Calculated properties

crystal  symmetry  theory  remark  result
Sr2TiZrO6 (strontium titanium zirconium oxide)  P4/mmm  PBEsol  -  volume 13 Å³/atom
CsRbHfI6  F-43m  PBEsol  without LO-TO splitting  top optical phonon 153 cm-1